{"compound": "SrAlH5", "space_group": "Pbcm", "method": "HSE06", "calculated band gap Eg [eV]": 3.9}
{"compound": "Au3Zn2Sn2", "space_group": "C2/m", "method": "r2SCAN", "free-carrier plasma frequency [eV]": 6.84, "√⟨v_F²⟩ [×10⁵ m/s]": 10.8, "ρλ [×10⁻¹⁶ Ω m²]": 11.7, "lowest Drude plasma frequency [eV]": 5.73, "maximum Drude plasma frequency [eV]": 7.34, "ρ × λ (best axis) [×10⁻¹⁶ Ω m²]": 10.4}
{"compound": "PdAu2Al2", "space_group": "Cmc21", "method": "r2SCAN", "σ_abs/V for a small spherical nanoparticle in water at λ = 400–700 nm [μm²/μm³]": 18, "σ_abs/V for a small spherical nanoparticle in water at λ = 700–1350 nm [μm²/μm³]": 4.9}
{"compound": "Ca5MgCu4", "space_group": "C2/m", "method": "r2SCAN", "free-carrier plasma frequency [eV]": 3.88, "√⟨v_F²⟩ [×10⁵ m/s]": 5.04, "ρλ [×10⁻¹⁶ Ω m²]": 17.6, "lowest Drude plasma frequency [eV]": 3.28, "maximum Drude plasma frequency [eV]": 4.42, "ρ × λ (best axis) [×10⁻¹⁶ Ω m²]": 14.1}